Calculations on an O atom (bonded to 3 Ga; 2.62 Å from the defect) at an O vacancy holding one H (charge -1; as H on metal; the missing O was bonded to 2 Ga and 1 Zn; nearest metals Zn at 1.8 Å, Ga at 1.8 Å, Ga at 2.4 Å, Ga at 3.0 Å and Ga at 3.2 Å) in amorphous gallium-zinc oxide (2:1 Ga:Zn) with LAK on r2SCAN geometries (remark: such values missed their lab check; a learned potential made the glass; it may ionize in a larger cell; metals trap two of the electrons) yield a ¹⁷O quadrupolar coupling constant C_Q of 4.98 MHz. Calculations on the F-decorated N vacancy close to the interface of Si₃N₄ on Si(001) (2.1 Å into the amorphous Si3N4 from interface 1) with TASK (remark: one site in one model; shallow levels aren't counted; includes a wider rearrangement of the stack; the defect moves or rebonds away from this site) yield a thermodynamically stable charge state across the entire band gap of Si of 0.00 e. With TASK, we obtain for oxygen interstitial near the heterointerface of an amorphous Al₂O₃ film on amorphous InGaZn₄O₇ (5.1 Å into the amorphous Al2O3 from interface 1, bonded to 3 Al at charge 0, bonded to 3 Al at charge -2) (remark: one site in one model; shallow levels aren't counted; the defect moves or rebonds away from this site) a stable charge state at the a-InGaZn₄O₇ VBM of 0.00 e and a q(E_F = E_CBM), a-InGaZn₄O₇ of -2 e. Calculations on the second transition state in the aqueous oxidation of the Ge-Ge bond of Ge(GeH3)2(OH)-GeH3 (a cluster model of germanium) by H2O2 with F⁻ (3 further explicit waters, etchant at 1 mol/L, its parts already together, multistep oxidation; at this point: Ge-O forms, Ge-Ge breaks, O-O breaks and H transfer) with ωB97M-V/SMD//B3LYP-D4 yield a Ge-Ge Wiberg bond order (bond to the leaving group) of 0.65, an intrinsic atomic orbital partial charge on the central germanium atom of 0.66 e and a partial charge on the leaving germanium from intrinsic atomic orbital analysis of 0.16 e. With DD-RSH-CAM, we obtain for Moᵢ in ordered inverse spinel zinc orthostannate (space group P4₁22) (remark: a lower state may be missing; the guest may have taken a host atom's site; less sure for a partly filled d or f shell; a charge may not be stable; the host's gap may be too wide; this method missed its lab check) a transition level ε(5+/4+) measured from the VBM of 1.74 eV and a transition level ε(5+/4+) measured down from the CBM of 3.04 eV. With TASK on r2SCAN geometries, we obtain for Si₃Ge (space group P-4m2) in which Zn replaces 6.25% of the Ge atoms (7.5×10²⁰ cm⁻³) (ordered alloy, periodic array of neutral dopants, at the undoped r2SCAN lattice, no spin-orbit coupling) (remark: not checked against measurements) a Fermi level position below the VBM in a rigid-band model of the undoped host with the same number of holes of 0.479 eV and a D(E_F) for rigid bands of the pure host at matched hole density of 5.3e+21 per eV per cm³. Calculations on an adlayer of CH3O on Co/Si-terminated CoSi2(110) (1.21 nm² cell) with optB88-vdW//rev-vdW-DF2 (remark: not checked against measurements; the surface itself rearranges) yield an E_f/adsorbate (mean) at 10.7 per nm², gas references CH₄, H₂O and H₂ of 0.54 eV. Calculations on the reaction H2O → OH* + H* (dissociative adsorption) on W(110) with an ordered (2×1) O adlayer in triply coordinated sites at θ = 1/2 (1.13 nm² cell) with r2SCAN+rVV10 (remark: this method missed its lab check on barriers) yield a barrier height referenced to the adsorbed state of 0.42 eV, a saddle-point energy relative to the separated reactants of -0.32 eV and an E_a,rev of 0.16 eV.